BaBi₃O₆ [R3̄] by r2SCAN+rVV10 (remark: the magnetic order is undecided) → maximum atomic magnetic moment μ_max 0.26 Bohr magnetons, saturation magnetization 0.07 T, absolute value of the spin polarization at EF 88 %, energy gain of the FM state over the most stable alternative spin configuration 3 meV per magnetic atom